First-principles data

Calculations on interstitial H (H_i) in BN (boron nitride) (F-43m, #216) (charge -1, atom: B with 1 H at 1.18 Å and 4 N at 1.57 to 1.98 Å, 1.2 Å from the defect) with r²SCAN yield a B Bader charge q (ground state) of 2.10 e and a shift in the QTAIM atomic charge of B from its value in the defect-free crystal of -0.09 e.
Calculations on a B atom (bonded to 3 H, and to O of the surface) of intact adsorbed BH3 on α-cristobalite SiO2(101) slab with single (Q3) silanols at a coverage of 4.9 nm⁻² (coverage 0.61 per nm²) with r2SCAN on r2SCAN+rVV10 geometries yield a ground-state QTAIM charge of B of 1.88 e, a QTAIM charge of B in the presence of the core hole, including the hole's charge of 0.26 e and an increase in the adsorbate's Bader electron population with the core hole (an overestimate of the charge transfer) of 0.33.
With r²SCAN, we obtain for B on Si's site next to N on C's site in 4H-SiC (P63mc) (4H polytype, charge 0, on the Si site with 4 C at 1.89 to 1.90 Å and the C site with 4 Si at 1.88 to 1.90 Å, atom: B with 3 C at 1.66 Å, part of the defect) a B Bader charge q (ground state) of 1.79 e.
Calculations on a B atom (in BCl2; bonded to 2 Cl, and to O of the surface) of reacted BCl3 (split into BCl2HO (with OH from the slab, with no bond to the surface) and Cl (on Si)) on OH- and H-passivated Si(100)-2×1 (one of each per dimer, OH lining one side of the row and H the other) (coverage 0.85 per nm²) with r2SCAN on r2SCAN+rVV10 geometries (remark: other products may be lower) yield a ground-state QTAIM charge of B of 2.18 e, a QTAIM charge of B in the presence of the core hole, including the hole's charge of 1.20 e and an increase in the adsorbate's Bader electron population with the core hole (an overestimate of the charge transfer) of 0.49.
Calculations on B_i migration in TaN (tantalum nitride) (P-6m2, #187) (at rest B takes a site of N and pushes that atom out, at the highest saddle for diffusion within the (001) plane, B next to 2 N) with r²SCAN yield a B Bader charge of 0.03 e and a V_Bader(B) of 6.2 Å^3.
With r2SCAN on r2SCAN+rVV10 geometries, we obtain for a B atom (in B2H6; bonded to 3 H, and to N of the surface) of reacted B2H6 (rearranged) on amorphous Si3N4 with areal densities of 4.3 × 10¹⁴ NH2/cm² and 4.3 × 10¹⁴ NH/cm² (coverage 0.86 per nm²) (remark: one small patch, and a learned potential made the glass; the surface is metastable, as it has a lower form; other products may be lower) a ground-state QTAIM charge of B of 1.88 e, a QTAIM charge of B in the presence of the core hole, including the hole's charge of 0.26 e and an increase in the adsorbate's Bader electron population with the core hole (an overestimate of the charge transfer) of 0.51.
Calculations on substitutional B on the Al site complexed with substitutional O on the N site (B_Al–O_N) in wurtzite aluminum nitride (charge +1, atom: B with 3 N at 1.53 Å, part of the defect) with r²SCAN yield a B Bader charge q (ground state) of 2.17 e.
With r2SCAN on r2SCAN+rVV10 geometries, we obtain for a B atom (bonded to 3 Cl, and to O of the surface) of intact adsorbed BCl3 on F-terminated amorphous Al2O3 (7.2 F nm⁻²) (coverage 0.90 per nm²) (remark: one small patch, and a learned potential made the glass; the surface is metastable, as it has a lower form; partly dissociated, with a bond stretched by over 18%; at best metastable, as a reacted form is lower; a bond of the surface opens) a ground-state QTAIM charge of B of 2.12 e, a QTAIM charge of B in the presence of the core hole, including the hole's charge of 1.03 e and an increase in the adsorbate's Bader electron population with the core hole (an overestimate of the charge transfer) of 0.43.